Calculated properties

[r2SCAN] La2Pd4GaSb3 in P-4m2: optical absorption per unit volume of a small spherical particle in water between 400 and 700 nm = 20 μm²/μm³, optical absorption per unit volume of a small spherical particle in water between 700 and 1350 nm = 8.5 μm²/μm³
[r2SCAN] Ca2Cu3ZnSn4 in P-4m2: optical absorption per unit volume of a small spherical particle in water between 400 and 700 nm = 15 μm²/μm³, optical absorption per unit volume of a small spherical particle in water between 700 and 1350 nm = 8.2 μm²/μm³
[r2SCAN] Sc5Zr3N8 in R-3m: optical absorption per unit volume of a small spherical particle in water between 400 and 700 nm = 24 μm²/μm³, optical absorption per unit volume of a small spherical particle in water between 700 and 1350 nm = 18 μm²/μm³
[r2SCAN] Zr2ZnGe in P2_1/m: optical absorption per unit volume of a small spherical particle in water between 400 and 700 nm = 14 μm²/μm³, optical absorption per unit volume of a small spherical particle in water between 700 and 1350 nm = 7.4 μm²/μm³
[r2SCAN] Pd2Pt3Cu4 in C2/m: optical absorption per unit volume of a small spherical particle in water between 400 and 700 nm = 16 μm²/μm³, optical absorption per unit volume of a small spherical particle in water between 700 and 1350 nm = 3.4 μm²/μm³
[r2SCAN] MgCoAl4 in Pmma: optical absorption per unit volume of a small spherical particle in water between 400 and 700 nm = 8.5 μm²/μm³, optical absorption per unit volume of a small spherical particle in water between 700 and 1350 nm = 3.8 μm²/μm³
[r2SCAN] AcPtAl2Ge in I4mm: optical absorption per unit volume of a small spherical particle in water between 400 and 700 nm = 14 μm²/μm³, optical absorption per unit volume of a small spherical particle in water between 700 and 1350 nm = 5.2 μm²/μm³
[r2SCAN] Nb5Mo4Cu in P4/mmm: optical absorption per unit volume of a small spherical particle in water between 400 and 700 nm = 11 μm²/μm³, optical absorption per unit volume of a small spherical particle in water between 700 and 1350 nm = 3.6 μm²/μm³
[r2SCAN] La2AgAu2 in P4/mbm: optical absorption per unit volume of a small spherical particle in water between 400 and 700 nm = 30 μm²/μm³, optical absorption per unit volume of a small spherical particle in water between 700 and 1350 nm = 6.3 μm²/μm³
[r2SCAN] Na2SrSn4 in C2/c: optical absorption per unit volume of a small spherical particle in water between 400 and 700 nm = 12 μm²/μm³, optical absorption per unit volume of a small spherical particle in water between 700 and 1350 nm = 3.5 μm²/μm³
[r2SCAN] Pt2ZnAl2 in P4/mbm: optical absorption per unit volume of a small spherical particle in water between 400 and 700 nm = 13 μm²/μm³, optical absorption per unit volume of a small spherical particle in water between 700 and 1350 nm = 5.4 μm²/μm³
[r2SCAN] Ag7O8(NO3) in Fmm2: optical absorption per unit volume of a small spherical particle in water between 400 and 700 nm = 25 μm²/μm³, optical absorption per unit volume of a small spherical particle in water between 700 and 1350 nm = 10 μm²/μm³